Crystal  Space group  System  Theory  Remark  Result  lab value
AgAl7  P2/m  -  HSE06  without LO-TO splitting  highest zone-center phonon 320 cm⁻¹  -
HfRu2B2  I4/mmm  at 4 GPa  r2SCAN  -  density of states within about 0.2 eV of the Fermi level 0.563 states/eV per atom  -
TiW3  Immm  -  r2SCAN  -  density 15.71 g/cm³; mean distance to the nearest neighbour 2.712 Å; lattice constant a 3.157 Å; lattice constant b 4.453 Å; lattice constant c 9.014 Å; mean distance from the W site to its first shell of neighbours 2.877 Å  -
Cd2InN  P63/mmc  -  r²SCAN+D3(BJ)  -  volume 18.6 Å³ per atom  -
Y2PtP  Amm2  on the lattice of Ca2PtP  BEEF-vdW  -  calculated band gap 0.00 eV  -
Pb2MgSSe2  Imm2  -  HSEsol+SOC  -  calculated smallest direct gap 1.152 eV  -
WSiO4  I41md  -  r2SCAN  -  formation energy -2.27 eV per atom  -
Ag2GeTe2O  Cmc21  -  r2SCAN  -  calculated smallest direct gap 0.490 eV  -
In3AlSb2As2  R3m  -2.4% biaxial strain in the (0001) plane  MACE-MPA-0 (machine-learned potential)  -  volume 30.1 Å³ per atom  -
Al3NPAs  P3m1  -  HSE06  -  volume 17.5 Å³ per atom  -
Zn4SSe3  P3m1  -1.5% biaxial strain in the (0001) plane  Stillinger-Weber (force field)  -  energy relative to the unstrained cell 4.038 meV/atom; mean in-plane stress, positive in tension -2.044 GPa  -
zinc telluride  P6422  -1.6% uniaxial strain along [1-100]  HSEsol  -  calculated band gap 1.34 eV  unstrained ZnTe (F-43m): band gap 2.3 eV (bulk)
ZrAuLi2  Pmm2  -  PET-MAD-S 1.6 (machine-learned potential)  doubtful: it relaxed to a cell whose proportions differ from the given one's by over 8%  lowest optical phonon at the zone centre (negative if imaginary) 109.4 cm⁻¹  -
Hf2TeSe  Pc  -  RPA@r²SCAN  -  energy of mixing from HfSe and HfTe in the I41md structure 74.42 meV/atom  -
silver tetracyanoborate  P-43m  -  r2SCAN  -  volume 18.9 Å³ per atom  -
ilmenite-type zinc metatitanate  R-3  -1.2% biaxial strain in the (0001) plane  rigid-ion Morse (force field)  -  volume 10.2 Å³ per atom  -